Computed values

Crystal & Symmetry & Case & Method & Remark & Result \\
\hline
theta-Al2O3 & C2/m & Hf on Al's site next to a vacancy of Al, charge +1, spin 3/2, on the Al site with 4 O at a mean 1.77 Å and the Al site with 4 O at a mean 1.77 Å, about Cs symmetry, nucleus: O with 3 Al at 1.76 to 1.89 Å, 2.46 Å from the atom with the most spin, mean of 2 alike & r²SCAN on HSE06 geometries & the ground state is unsure; in a test radical the isotropic part was over 25% off the all-electron value & isotropic part of the ¹⁷O hyperfine tensor -11.0 MHz; anisotropic ¹⁷O hyperfine coupling constant b (A∥ = a + 2b) -7.18 MHz \\
the reaction MoCp2Cl2(g) + 2 Al(CH3)3(g) → Mo(s) + 2 Al(CH3)2Cl(g) + 2 CpH(g) + 1/2 CH3CCH(g) + 1/2 CH4(g) & - & - & CCSD(T) with measured sublimation enthalpies & - & ΔH_rxn(298 K) -0.66 eV \\
tetragonal SiO2 & P4_12_12 & α-cristobalite, shear on (001) along [010], other stresses relaxed & r2SCAN & - & τ_true(γ = 1.4%) 1.04 GPa; τ_true(γ = 2.4%) 1.85 GPa; τ_true(γ = 3%) 2.24 GPa; τ_true(γ = 3.5%) 2.63 GPa; τ_true(γ = 4.4%) 3.23 GPa; τ_true(γ = 5.2%) 3.80 GPa \\
tetragonal RuO2 & P4_2/mnm & interstitial Cl diffusion, resting state: Cl_O + kicked-out O & r2SCAN & not checked against measurements; run without spin, though r2SCAN would give the crystal moments; an unconverged hop may be higher; reaching this path from the most stable site may cost more & migration barrier for 3D diffusion without ZPE correction 1.02 eV; Em (3D diffusion, with ZPE) 1.00 eV \\
V_O with added N near the a-SiO2/a-InGaZnO4 interface & - & z = 6.3 Å into amorphous InGaZnO4, with z = 0 at interface 2 & HISS & one site in one model; a metastable level in HSE06; the glass itself may hold the carrier; the same calculation in HSE06 missed its lab check & (+1/0) charge transition level above the VBM of amorphous InGaZnO4 2.81 eV; (0/-1) charge transition level above the VBM of amorphous InGaZnO4 2.73 eV \\
cubic MgO & Fm-3m & complex of a Na dopant on a Mg site and an interstitial H atom, charge 0, Cs symmetry, local vibrational mode: the highest of 3, mainly a stretch of O-H & r2SCAN & - & fractional contribution of the defect's hydrogen atom to the kinetic energy of the mode 0.94; mode kinetic energy fraction on O at 0.96 Å from the defect's H 0.06; angle between ⟨111⟩ and the displacement of the defect H atom 14 degrees \\
Pca2₁ HfO2 with 6.25% Sn on the cation sites & - & (001) film, -2% biaxial strain, one Hf30Sn2O64 SQS, lowest-barrier unconstrained switching path found, 32 f.u. & LDA & not checked against measurements; the path passes a structure below both polar states & switching barrier Eb 34.3 meV per formula unit \\
orthorhombic TiSi & Pnma & Co impurity, chemical-potential range limited by precipitation of the pure elements or by vacancies forming spontaneously, without other compounds as competing phases & optB86b-vdW on r²SCAN geometries & not checked against measurements & equilibrium interstitial diffusion activation energy Q in the Ti-rich limit, measured from its lowest-energy site 3.63 eV; equilibrium interstitial diffusion activation energy Q in the Si-rich limit, measured from its lowest-energy site 2.42 eV \\
amorphous In-Ga-O with In:Ga = 2:1 & - & Ga atom (bonded to 6 O at 1.86 to 2.17 Å), no defects, quench #8 & r²SCAN with semicore states & such values missed their lab check; a learned potential made the glass & ⁷¹Ga quadrupolar coupling constant C_Q -28.0 MHz \\
the intermediate in the aqueous oxidation of the Si-H bond of SiH(SiH3)F-H (a cluster model of silicon) by H2O2 & - & 3 further explicit waters, etchant at 1 mol/L, multistep oxidation; at this point: adduct & B3LYP-D4/C-PCM & - & d(Si–H) for the bond to the leaving group 1.491 Å; new Si–O bond length 1.938 Å; angle θ between the newly formed bond and the bond to the leaving group (LG) 81 degrees \\
gaseous CoF(iPr-amd) & - & name: (N,N'-diisopropylacetamidinato)fluorocobalt & ωB97M-V//ωB97X-D3(BJ) & - & Co(3d) character of the attached electron's orbital at the anion's equilibrium geometry 97 %; root-mean-square radius of the excess electron's orbital at the optimized anion geometry 0.8 Å \\
gaseous Cl2O & - & name: dichlorine monoxide & ωB97M-V//ωB97X-D3(BJ) & - & Cl 3p content of the strongly stretched anion's excess-electron orbital 90 %; O 2p content of the strongly stretched anion's excess-electron orbital 7 % \\
wurtzite ZnO & - & complex of an In dopant on a Zn site and a Li dopant on a Zn site, most favourable atomic arrangement for each defect charge & HSE06 & not checked against measurements & P_min (q = 0), lowest principal value of the elastic dipole tensor Pij (P > 0 for expansion) 1.7 eV; P2 (q = 0), elastic dipole tensor eigenvalue with P1 ≤ P2 ≤ P3 (positive for expansion) 3.6 eV; largest principal value of the elastic dipole tensor in charge state 0 (positive for lattice expansion) 3.9 eV \\
Cl at the asymmetric 104° grain boundary (2 -3 5)/(-1 0 -1) in MnP-type NiSi & - & lowest-energy solute arrangement identified, 3.16 per nm² & r2SCAN & not checked against measurements; the solute changed the boundary's structure; counted from an added atom in the bulk, though it's lower there on a host's site; a lower structure may exist & segregation energy from an interstitial site in bulk NiSi (negative if bound) (mean per solute atom) -4.52 eV \\
C at the bcc W Σ3(110) twist grain boundary & - & 1 solute atom per 0.85 nm² & r2SCAN & not checked against measurements & interstitial free-surface segregation energy relative to bulk W, solute left where the cleavage places it (negative when bound) -2.38 eV \\
near-interface Ge dangling bond backed by three Ge, GeO2 on Ge(001) & - & 0.9 Å into the Ge from interface 1, total charge 0, reaction: Ge• + H2O → Ge-OH + H & LC-ωPBE & one path at one site in one model; the bonds that change differ from those named; the released atom ends up bonded, not free; an end point may not be fully relaxed; may include a change elsewhere in the stack; more than one step, with one saddle converged; the path dips below its end; not checked against measurements & ETS − EFS 0.64 eV \\
one Se atom on free-standing monolayer h-BN with a single B vacancy whose 3 rim atoms are replaced by O & - & - & rev-vdW-DF2 on r²SCAN+rVV10 geometries & r2SCAN+rVV10 missed the one such barrier measured; bonds of the sheet break open; partly strain, at r2SCAN+rVV10's lattice constant & TS energy for crossing the sheet (free-atom reference) 2.62 eV; energy relative to an adatom on the pristine sheet, at the transition state for passing through 3.28 eV \\
a-In–Ga–Zn–O with cation ratio In:Ga:Zn = 2:3:1 & - & O atom (bonded to 2 In and 1 Ga; 3.01 Å from the defect) at interstitial H (charge -1; as a hydroxyl; nearest metals In at 2.6 Å, In at 2.7 Å, In at 2.7 Å, In at 2.8 Å and In at 2.9 Å) & HSE06 on r²SCAN geometries & such values missed their lab check; a learned potential made the glass; it may ionize in a larger cell; metals trap two of the electrons, and in HSE06 such forms are almost never as stable as charge +1; includes a lasting rearrangement of the glass & ¹⁷O quadrupole coupling constant (C_Q) 6.30 MHz \\
Y interstitial in a-Ni50Ta50 & - & seeded in the largest open-volume sites and relaxed, site-averaged & RPBE on r²SCAN geometries & not checked against measurements; a learned potential made the glass & solution energy with bulk yttrium as the reference state 1.49 eV \\
WSi2 & I4/mmm & free-standing 1.14 nm thick (110) film, 5 atomic layers, with 5.6 Cl atoms/nm² adsorbed in an ordered layer on the top face & RPBE on rescaled r²SCAN geometries & this method missed its lab check on elements' work functions & mean work function φ (upper and lower surfaces) 4.96 eV \\
Rh interstitial in a-ZrO2 & - & +1 charge state, average over supercells & r2SCAN & a learned potential made the glass & Bader charge of Rh at the start of migration 0.57 e; net spin moment at the start of migration 0.0 μB; d_min(Rh–X), X = any atom, migration initial state 2.03 Å; host strain energy at the start of the migration path 1.15 eV \\
Ti_Si in the vicinity of the SiO2/Si3N4 heterointerface & - & 1.1 Å from interface 2 in a-SiO2, coordinated by 1 N and 3 O & HSE06 & one site in one model; this method missed its lab check & isotropic HFCC (47Ti) of the atom with the largest spin population, charge state -1 30.1 MHz \\
initially bare Si(100), with buckled dimers (p(2×2)), after adding 8.5 F per nm² & - & one impact of a neutral 25 eV Ar atom, incident along the normal, on a line that passes 0.78 Å from F 1.4 Å above the top and 0.24 Å from Si 0.1 Å below the top, slab at 0 K, depths below the host's highest atom, negative above it & r²SCAN molecular dynamics & one trajectory, not a mean & projectile's kinetic energy 68.4 fs into the simulation 0.15 eV; projectile's kinetic energy 109.2 fs into the simulation 0.28 eV; projectile's kinetic energy 151.1 fs into the simulation 0.31 eV; projectile's kinetic energy 235.1 fs into the simulation 0.29 eV; projectile's kinetic energy 277.1 fs into the simulation 0.28 eV \\
bare Ag(111) surface & - & ordered monolayer of the alcohol C12H26O (R-OH → RO* + ½ H2, R = dodecyl), packing density 3.97 molecules/nm², 2 per supercell & BEEF-vdW on rev-vdW-DF2 geometries & not checked against measurements & ΔE_rxn per molecule (vs uncoated surface + gas, negative if favourable) -0.35 eV; work function of the unfunctionalized surface 4.67 eV \\